Task: estimate the ωB97M-V//r2SCAN+rVV10 result for SiH2(NEt2)2 adsorbed on hydroxylated β-Ga2O3(010), with 5.8 terminal OH and 5.8 bridging OH per nm² (coverage 0.49 per nm², reacted: split into SiC8H21N2 (on O) and H (on Ga), 1 Si-H bond opened) (remark: not checked against measurements; other products may be lower).
Answer: reactive adsorption energy from the gas (negative if exothermic) -1.45 eV

Q: What does ωB97X-D3(BJ) give for gaseous Ti(NCO)(NMe2)3⁻ (doublet, anion of: tris(dimethylamido)(isocyanato)titanium)?
A: The Hirshfeld atomic charge of Ti is 0.47 e, the total Hirshfeld charge on the isocyanato ligand is -0.51 e, the lowest Hirshfeld group charge among the N(CH3)2 ligands is -0.32 e, the highest Hirshfeld charge on an NMe2 ligand is -0.31 e, the Hirshfeld spin density on Ti is 0.88 and the summed Hirshfeld spin population over the NCO ligand atoms is 0.04.

Task: estimate the rev-vdW-DF2 result for the band of the Si-O stretch of OH bonded to In and Si (one mode per cell) at the reacting site after the step In-O-H* + HfCl4 → In-O-HfCl3* + HCl (earlier: InMe3 binds at O-H and loses Me as CH4, then H2O replaces the grafted group's Me with OH, releasing CH4 (twice)) on α-cristobalite SiO2(101) slab bearing 4.9 single silanols (≡Si-OH) per square nanometer of surface (1.6 nm² cell) (remark: not checked against measurements; the product may have lower forms).
Answer: infrared intensity per cell for polarization perpendicular to the surface 94 km/mol

Task: estimate the BEEF-vdW on rescaled rev-vdW-DF2 geometries result for Ni in place of one Si atom 0.3 Å below the Si-terminated C49-TiSi2(021) surface (axes a < c < b) (remark: the same calculation in rev-vdW-DF2 missed its lab check on pure metals; the real surface would probably be partly covered by its own adatoms).
Answer: substitutional formation energy referenced to ferromagnetic solid Ni and to solid Si 0.18 eV and energy change on moving the impurity to this site from an equivalent site 5.1 Å below the surface 0.04 eV

Q: What does HSE06 hybrid DFT give for a vanadium atom occupying a germanium lattice site in tetragonal germanium dioxide (charge -1, spin 1, about D2h symmetry, nucleus: O with 2 Ge at 1.84 to 1.85 Å and 1 V at 1.97 Å, 1.97 Å from the atom with the most spin, mean of 4 alike) (remark: the sign means little, as η is near 1)?
A: The quadrupolar coupling constant χ of oxygen-17 is -6.28 MHz and the electric field gradient asymmetry parameter is 0.99.

Task: estimate the PBEsol on rescaled r2SCAN geometries result for the V_N–P complex in molybdenum mononitride (MoN) in Pnma (P next to 6 Mo and 6 N) (remark: not checked against measurements; the small cell strains the interstitial, raising its energy).
Answer: interstitial P–vacancy binding energy without zero-point correction (positive = attractive) 4.33 eV and P–vacancy binding energy (relative to interstitial P, positive for attraction, with r2SCAN ZPE correction) 4.32 eV

Task: estimate the r2SCAN+rVV10 on r2SCAN geometries result for one excess Mn atom in methyl-terminated silicate glass (SiCOH) having 2 methyl groups per 3 Si atoms (charge +1, mean over cells) (remark: not checked against measurements; the glass is a bond-switching model).
Answer: migration barrier over 10 Å from the lowest-energy site 0.80 eV

Q: What does r2SCAN+rVV10 give for a single Pd adatom at a close-packed step of Ag(100) (remark: this method missed its lab check on metal adatoms)?
A: The adsorption energy at the step foot, relative to the free atom (negative = bound) is -3.893 eV.

Q: What does DFT (PBEsol) give for the band of the antisymmetric Sn-C stretch of CH3 bonded to Sn (2 modes per cell) at the reacting site before the step O-SnMe3* + H2O → O-SnMe2(OH)* + CH4 (earlier: SnMe4 binds at O-H and loses Me as CH4) on amorphous InGaZnO4 with a surface OH density of 6.9 nm⁻² (1.2 nm² cell) (remark: not checked against measurements; one small patch, and a learned potential made the glass)?
A: The infrared intensity per cell for polarization perpendicular to the surface is 1.3 km/mol.

Q: What does r2SCAN on r2SCAN+rVV10 geometries give for a surface O atom (bonded to 2 Zr, and to O of the adsorbate; 0.3 Å below the adsorbate-free surface's top heavy atom) beside adsorbed atomic O on hydroxylated monoclinic ZrO2(-111) surface (4.5 bridging OH/nm²) (coverage 0.75 per nm²) (remark: a bond of the surface opens)?
A: The Bader atomic charge q(O) in the electronic ground state is -0.67 e.

Q: What does PBEsol on r2SCAN geometries give for an O vacancy (4.4 Å into the orthorhombic Hf0.5Zr0.5O2 from the electrode's outer plane that the polarization points towards; nearest its centre are Hf at 1.6 Å, Zr at 1.9 Å and Hf at 2.0 Å) in a stack of orthorhombic Hf0.5Zr0.5O2 thin film between (111)-oriented TiN electrodes (remark: atoms' shifts narrowly missed their lab check; one small model of the interface; the stack's own moments are left out)?
A: The defect-induced ΔE_B(O 1s) (initial state, one atom 3.2 Å from the defect center, highest of 3 distinct values there) is 0.29 eV, the initial-state shift in the 3d binding energy of one zirconium atom caused by the defect centered 3.3 Å away is -0.52 eV, the initial-state shift in the 1s binding energy of one oxygen atom caused by the defect centered 3.3 Å away is 0.15 eV, the initial-state shift in the 1s binding energy of one oxygen atom caused by the defect centered 3.4 Å away is -0.05 eV and the initial-state shift in the 4f binding energy of one hafnium atom caused by the defect centered 3.5 Å away is -0.14 eV.

Q: What does harmonic transition-state theory on rev-vdW-DF2 give for the reaction CH3OH* → CH3* + OH* on Hf/N-terminated HfN(100) (remark: this method missed its lab check on barriers)?
A: The log10 of the forward rate coefficient in s⁻¹ at 200 °C is 5.3, the log10 of the forward rate coefficient in s⁻¹ at 300 °C is 6.8, the log10 of the forward rate coefficient in s⁻¹ at 400 °C is 7.8, the log10 of the reverse rate coefficient in s⁻¹ per surface site at 300 °C, for unit coverages of the reacting species is -13.7 and the log10 of the reactive sticking coefficient at 300 °C is -2.0.

Task: estimate the HSE06 on r2SCAN geometries result for an O atom (bonded to 2 In and 2 Ga; 2.55 Å from the defect) at an O vacancy (charge 0; the missing O was bonded to 2 In and 2 Ga; nearest metals In at 1.7 Å, Ga at 1.7 Å, In at 2.1 Å, Ga at 2.9 Å and Ga at 3.6 Å) in amorphous In-Ga mixed oxide with a molar In-to-Ga ratio of 2:1 (remark: such values missed their lab check; a learned potential made the glass; includes a lasting rearrangement of the glass).
Answer: ¹⁷O quadrupole coupling constant (C_Q) 0.72 MHz

Task: estimate the PBE0-D3(BJ)/SMD//B3LYP-D4 result for the cleavage of the Ge–O bond by aqueous OH⁻ in the Ge(OH)3-OGe(OH)3 cluster model of GeO2 (no further explicit waters, etchant at 1 mol/L, associative path) (remark: this method missed its lab check; the change with temperature is unreliable; with so few waters the barrier may be far off).
Answer: base-10 logarithm of the per-bond Eyring rate in s⁻¹ at 80 °C and an etchant concentration of 1 mol L⁻¹ 8.5

Q: What does PBE0-D3(BJ)/SMD//B3LYP-D4 give for the aqueous cleavage of the Si-H bond of Si-H on the dimer of a nine-atom cage cut from Si(100) and capped with H (a cluster model of silicon) by F⁻ with NH4⁺ (3 further explicit waters, etchant at 1 mol/L, its parts already together, an alternative to the lowest path found, direct path with no adduct) (remark: this method missed its lab check)?
A: The Gibbs free energy barrier at 25 °C (largest rise from the reactants or any preceding minimum) is 118.9 kJ/mol.

Q: What does r2SCAN+rVV10 give for Ga/Ir(111) (single adatom)?
A: The shortest distance to an Ir atom at the transition state of the lowest-barrier hop is 2.46 angstrom, the saddle-point height over the outermost atom of the clean surface, lowest-energy hopping path is 2.05 angstrom, the q_Bader at the saddle point of the easiest hop is 0.50 e and the absolute Hirshfeld spin moment of the adatom at the saddle point of the easiest hop is 0.00 μB.

Q: What does rev-vdW-DF2 give for solid Re(C8H7)(CO)3 (C8H7 has SMILES C1=Cc2ccc[c-]2C1) (molecular crystal, space group P-1, 2 formula units per primitive cell) (remark: this method missed its lab check on differences between like compounds; probably too high, as the crystal has no thermal expansion or disorder; a very soft mode may overstate the entropy and pressure)?
A: The ΔS_subl (T = 298 K, P = 1 bar) is 224 J/(mol K).

Task: estimate the r2SCAN+rVV10 result for a free-standing (211) film of 5 cation layers cut from antipolar orthorhombic (Pbca) HfO2 (indexed on a 10.0 × 5.2 × 5.0 Å cell, with 4 × (O replaced by NH) on each face per 89 Å² cell) (remark: not checked against measurements).
Answer: effective CN in cation plane 1, numbered from the surface inward and averaged over both faces 5.8, effective CN in cation plane 2, numbered from the surface inward and averaged over both faces 6.9 and effective CN in cation plane 3, numbered from the surface inward and averaged over both faces 6.9

Task: estimate the rev-vdW-DF2 result for the band of the skeletal bend at N bonded to two C and two Ru (mixed with the rock of CH3 bonded to N; symmetric Ru-N stretch of N bonded to two C and two Ru; the highest in wavenumber of 3 such; one mode per cell) at the reacting site after the step Ti(NMe2)4 → Ti(NMe2)3* + NMe2* on Ru(0001), with a quarter layer of O in hcp hollows (2×2) (1.0 nm² cell) (remark: such values missed their lab check in r2SCAN+rVV10; the product may have lower forms).
Answer: wave number (harmonic) 513 cm^-1

Task: estimate the r2SCAN meta-GGA result for an O atom (bonded to 4 In; 3.78 Å from the defect) at interstitial H (charge -1; as a hydroxyl; nearest metals Zn at 2.4 Å, In at 2.6 Å, In at 2.6 Å, In at 2.7 Å and In at 2.9 Å) in amorphous In-Zn mixed oxide with a molar In-to-Zn ratio of 5:1 (remark: such values missed their lab check; a learned potential made the glass; metals trap two of the electrons, and in HSE06 such forms are almost never as stable as charge +1; includes a lasting rearrangement of the glass).
Answer: ¹⁷O quadrupole coupling constant (C_Q) 2.26 MHz and quadrupolar asymmetry parameter η_Q 0.37

Q: What does HSE06 hybrid DFT give for an interstitial oxygen atom (O_i) in ZnMgSe2 in P-4m2 (an ordered alloy) (remark: a lower state may be missing; this method missed its lab check)?
A: The highest thermodynamically stable charge state is 1 e and the lowest stable defect charge state is -2 e.

Q: What does LC-ωPBE-D3(BJ)/SMD//B3LYP-D4 give for the aqueous cleavage of the Al-O bond of [Al(OH)3-OSi(OH)3]⁻ (a cluster model of a silicate of Al) by HF2⁻ (3 further explicit waters, etchant at 1 mol/L, a path on which the metal first binds the new group) (remark: this method missed its lab check; continuum solvation is poor at so high a charge; includes the metal's uptake of water; the metal may hold too few waters; forms with a further bridge, which can be much lower, were left out)?
A: The Gibbs free energy of the product complex relative to the separated reactants at 25 °C is -7.4 kJ/mol.

Q: What does rev-vdW-DF2 give for the transition state for diffusion of O into the N-terminated ε-TaN(10-11) surface (the most weakly bound atom of an adsorbed layer of 9.5 O atoms/nm² (8 per cell), with the others left on the surface, between its most stable site on the surface and that up to 2.15 Å deep) (remark: the layer reconstructs the surface, and other reconstructions may be lower; the highest saddle may be that of a move along the surface; the saddle leads to a state with a displaced host atom)?
A: The z(O) − z(top atoms of clean surface) is 1.83 angstrom, the shortest O–Ta distance is 1.75 angstrom, the distance between O and its nearest O neighbour in the adsorbed layer is 2.84 angstrom and the net charge on oxygen (Bader partitioning) is -0.87 e.

Task: estimate the r2SCAN meta-GGA result for a Zn atom (with a share of the trapped electrons; neighbours O at 2.00, 2.00 and 2.09 Å; nearest metal Zn at 2.43 Å; 2.25 Å from the defect) at interstitial H (charge -1; as a hydroxyl; nearest metals Zn at 2.2 Å, Zn at 2.4 Å, Zn at 2.4 Å, Zn at 2.4 Å and Zn at 2.8 Å) in amorphous Ga-Zn mixed oxide with a molar Ga-to-Zn ratio of 1:5 (remark: a learned potential made the glass; it may ionize in a larger cell; metals trap two of the electrons, and in HSE06 such forms are almost never as stable as charge +1; includes a lasting rearrangement of the glass).
Answer: n_s(defect) − n_s(no defect) within the same atom's sphere 0.11

Q: What does transition-state theory with Eckart tunneling on PW6B95-D3(BJ)//ωB97X-D3(BJ) give for the gas-phase abstraction MoH2(EtCp)2 + H → MoH2(cyclo[C(CH2CH2)CHCHCHCH])(EtCp) + H2 (remark: not checked against measurements)?
A: The log10 of the high-pressure-limit rate constant (cm³ molecule⁻¹ s⁻¹) at 100 °C is -14.8, the log10 of the high-pressure-limit rate constant (cm³ molecule⁻¹ s⁻¹) at 200 °C is -14.0, the log10 of the high-pressure-limit rate constant (cm³ molecule⁻¹ s⁻¹) at 300 °C is -13.5 and the log10 of the high-pressure-limit rate constant (cm³ molecule⁻¹ s⁻¹) at 400 °C is -13.0.

Q: What does PBEsol on r2SCAN+rVV10 geometries give for a metal–ferroelectric–metal stack (P4mm KNbO3 (001) film, VN (001) electrodes, short-circuited) (16 cation planes thick, ending in NbO2 below and KO above, rock-salt VN strained to fit the film, started as one domain, polarized toward the top interface, polarity named as it started) (remark: not checked against measurements; the film split into two opposed domains, so its polarization and field are only means; carriers spilled into the film in r2SCAN+rVV10, so barriers and fields reflect a pinned band edge, not the interface; rough, as the potential in the film isn't linear)?
A: The E_z in the film (+z along the out-of-plane polarization) is -1.2 MV/cm.

Task: estimate the r2SCAN+rVV10 result for the reaction Sn-O + HF → Sn-F + H-O of one molecule with one Sn-O bond in ZnSnO3 glass (at one 1.96 Å bond picked as typical, with the attacked Sn bonded to 5 O, and the leaving O to 1 Sn and 2 Zn at angles of 110° and 112° to the bond, in the product) (remark: a learned potential made the glass; other bonds change too; the molecule falls apart with no barrier; the attacked bond doesn't fully break).
Answer: Bader charge on the attacked Sn atom 2.59 e, Bader charge on the leaving O atom -1.28 e, net Bader charge on the reacting molecule's F -0.77 e and QTAIM charge of the transferred H atom 0.62 e

Task: estimate the HSE06 ΔSCF on r2SCAN+rVV10 geometries result for a surface O atom (bonded to H and Ta, and to Hf of the adsorbate; 1.9 Å below the adsorbate-free surface's top heavy atom) beside intact adsorbed HfCl4 on amorphous Ta2O5 with 4.7 OH per nm² (coverage 0.79 per nm²) (remark: its lab check passed, but had no case like this; one small patch, and a learned potential made the glass; the surface is metastable, as it has a lower form).
Answer: E_B(O 1s) (adsorbate-free surface E_vac = 0, calibrated to one experimental line) 536.66 eV and O 1s core-level shift with respect to the substrate line 1.35 eV

Q: What does HSE06 hybrid DFT give for Tc on Ti's site in tetragonal SrTiO3 in I4/mcm (charge -1, spin 1, about C2h symmetry, nucleus: O with 1 Ti at 1.93 Å, 1 Tc at 1.98 Å and 2 Sr at 2.68 to 2.69 Å, 1.98 Å from the atom with the most spin, mean of 2 alike) (remark: some of the distortion may be the host's own)?
A: The a_iso(¹⁷O) is 0.55 MHz, the A_dip(¹⁷O) (A∥ = A_iso + 2A_dip) is 3.27 MHz, the quadrupolar coupling constant χ of oxygen-17 is -2.37 MHz, the electric field gradient asymmetry parameter is 0.00, the local spin population from Voronoi analysis is 0.095 electrons and the PAW-sphere p spin population of the atom is 0.047 electrons.

Task: estimate the LC-ωPBE-D3(BJ)/SMD//B3LYP-D4 result for the Si-N bond-breaking reaction in wet etching of silicon nitride by aqueous F⁻ (cluster model Si(OH)3-NHSiH3) (4 further explicit waters, etchant at 1 mol/L, associative path) (remark: this method missed its lab check; ωB97M-V's Si-N barriers are far below those from measured etch rates).
Answer: Gibbs free energy barrier at 25 °C (largest rise from the reactants or any preceding minimum) 61.6 kJ/mol and base-10 logarithm of the per-bond Eyring rate in s⁻¹ at 25 °C and an etchant concentration of 1 mol L⁻¹ 2.0

Task: estimate the optB86b-vdW on r2SCAN geometries result for lanthanum diffusion via vacancies in ruthenium aluminide (RuAl) in Pm-3m (starting from La on Ru's site and a vacancy of Ru, whose lowest pair has La moved to Al's site, rich limits set by the pure elements or spontaneous vacancies, ignoring other compounds) (remark: the same calculation in r2SCAN missed its lab check; an upper bound; diffusion in real samples may be far faster).
Answer: diffusion activation energy at the equilibrium vacancy concentration under Ru-rich conditions 3.55 eV and diffusion activation energy at the equilibrium vacancy concentration under Al-rich conditions 2.30 eV

Q: What does HSE06 hybrid DFT give for ZrO2:Ba,Nb (6.25 and 12.5 cat%, respectively) in the monoclinic P21/c phase (stress-free, one quasi-random Zr26Nb4Ba2O64 cell) (remark: not checked against measurements; the monoclinic phase is strongly distorted)?
A: The computed energy gap (counting any defect levels) is 4.47 eV.